Calculated properties

* Mg2ZnO3 (I4/mmm): HSE06 hybrid DFT theoretical energy band gap 4.2 eV